Calculated properties

formula  system  method  remark  ¹⁷O a$_{iso}$ [MHz]  smallest-magnitude ¹⁷O A-tensor principal component [MHz]  intermediate-magnitude principal component of the oxygen-17 hyperfine interaction [MHz]  ¹⁷O hyperfine tensor eigenvalue of greatest magnitude [MHz]
a-InGaZnO$_{4}$ (cooling rate 3 K/ps)  O atom (neighbours Ga at 1.85 Å (which has 4 O), In at 2.13 Å (6 O), In at 2.25 Å (5 O); 2.73 Å from the defect) at an O vacancy (charge +1; the missing O was bonded to 3 In; nearest metals In at 1.8 Å, In at 2.3 Å, In at 2.4 Å, Ga at 2.9 Å and Ga at 3.5 Å)  LAK on r²SCAN geometries  not checked against measurements; a learned potential made the glass; it may ionize in a larger cell; this form is never the stable one in HSE06  -81.0  -70.0  -71.0  -100